DFT results

- a-InGaZnO₄ at a low density of 4.75 g/cm³, O atom (bonded to 1 In and 2 Ga; 2.64 Å from the defect) at an O vacancy holding two H (charge +2; as one H on metal and a hydroxyl; the missing O was bonded to 2 In, 1 Ga and 1 Zn; nearest metals Ga at 1.9 Å, In at 2.2 Å, In at 2.6 Å, Zn at 2.6 Å and Zn at 3.5 Å): HSE06 on r2SCAN geometries (remark: such values missed their lab check; a learned potential made the glass) ¹⁷O quadrupole coupling C_Q (eQV_zz/h) -4.80 MHz